First-principles data

Sr5Ca2Sn3N2 (Cmmm) / r²SCAN / states at the Fermi level per eV per atom of its element (Sr 4d) 0.078 / states at the Fermi level per eV per atom of its element (Ca 3d) 0.12 / states at the Fermi level per eV per atom of its element (Sn 5s) 0.044 / states at the Fermi level per eV per atom of its element (Sn 5p) 0.38 / states at the Fermi level per eV per atom of its element (N 2p) 0.048
ScZrIr2 (P4/mmm, tetragonal) / r²SCAN / shear modulus 71.2 GPa / Young's modulus 189 GPa / Poisson ratio 0.33 / density 12.6 g/cm³ / hydrostatic bulk modulus 183 GPa / universal anisotropy index 0.04
Mg4GaBi2 (P1, triclinic) / r²SCAN / states at Fermi level with spin-orbit coupling 0.15 per eV per atom
CaAl2As2O7 (R32) / r2SCAN shifted to the HSE06 gap / refractive index at 589 nm (across c) 1.81 / refractive index at 589 nm (along c) 1.71
HfTaNb2C4 (P2/m) / r²SCAN / electrons per atom (filled shells, Hf 5d) 2.9 / electrons per atom (filled shells, Ta 5d) 3.6 / electrons per atom (filled shells, Nb 4d) 3.9 / electrons per atom (filled shells, C 2p) 3.3 / band centre from the Fermi level (filled shells, C 2p) -4.35 eV
Sb3O2S3 (I4/mmm) / r2SCAN+rVV10 / volume 18.9 Å³/atom
C12H30O24Sm2 (P-1, triclinic) / r2SCAN+rVV10 (remark: 4f levels left out) / energy above hull 88 meV/atom / density 2.23 g/cm³
LaNb2Co9 (R-3m) / r²SCAN / quadrupole coupling size (Nb) 51.4 MHz / highest NQR line (Nb) 8.57 MHz
BaSn2 (P-3m1, trigonal) / r²SCAN / elastic constant (C11) 75.1 GPa / elastic constant (C12) 23.5 GPa / elastic constant (C13) 23.5 GPa / elastic constant (C33) 48.2 GPa / elastic constant (C44) 29.5 GPa / elastic constant (C14) -15.0 GPa
La5Pd6 (Cmmm, orthorhombic) / r²SCAN / mean Bader charge (La) 1.43 e / mean Bader charge (Pd) -1.19 e
Rb3Zn2F9 (R-3c, rhombohedral) / r²SCAN / mean Bader basin volume (Rb) 24.1 Å³ / mean Bader basin volume (Zn) 7.6 Å³ / mean Bader basin volume (F) 14.8 Å³
Cs2MnBr4 (Pnma) / r2SCAN+U+rVV10 / hole mass (along b) 0.55 m_e / hole mass (along a) 13 m_e
Ba4UTi3O12 (I4/mmm) / r2SCAN+U / electrons per atom (filled shells, Ti 3d) 2.0 / band centre from the valence band top (filled shells, Ti 3d) -4.60 eV / electrons per atom (filled shells, O 2p) 4.9 / band centre from the valence band top (filled shells, O 2p) -4.40 eV
Ca3Zr3WN8 (R-3m, rhombohedral) / r²SCAN / distance to the next valence band 0.00 eV
ScRh2Si (I4/mmm, tetragonal) / r²SCAN / field gradient Vzz (Sc) -0.29 ×10²¹ V/m² / field gradient's asymmetry (Sc) 0.00 / quadrupole coupling size (Sc) 1.54 MHz / highest NQR line (Sc) 0.330 MHz / field gradient Vzz (Rh) 1.75 ×10²¹ V/m² / field gradient's asymmetry (Rh) 0.00
Ca5ScIn6 (Immm, orthorhombic) / r²SCAN / elastic constant (C11) 86.5 GPa / elastic constant (C12) 32.1 GPa / elastic constant (C13) 4.7 GPa / elastic constant (C22) 62.1 GPa / elastic constant (C23) 35.4 GPa / elastic constant (C33) 85.7 GPa